crystal & space group & case & method & remark & γ_surf [J/m^2] \\
\hline
(0001)-oriented trigonal Sc2TeS2 surface & No. 164 & - & r2SCAN+rVV10 & - & 0.41 \\
(10-10)-oriented hexagonal Rh6ScGe4 surface & No. 187 & - & r²SCAN & - & 1.85 \\
(331)-oriented cubic W2Sc surface & No. 227 & - & r²SCAN & - & 2.64 \\
Ba5Bi3O11 & Amm2 & (010) surface & r2SCAN+rVV10 & perhaps lowered by a distortion & 0.70 \\
(010)-oriented orthorhombic NaB3H8 surface & No. 59 & - & r2SCAN+rVV10 & - & 0.11 \\
(11-1)-oriented monoclinic V3TlO9 surface & No. 15 & - & r²SCAN & - & 0.59 \\
(311)-oriented AlAs surface & - & - & GGA-PBEsol & may be polar & 1.03 \\
(100)-oriented orthorhombic Tl2Ho5Sb2 surface & No. 64 & - & GGA-PBEsol & - & 0.84 \\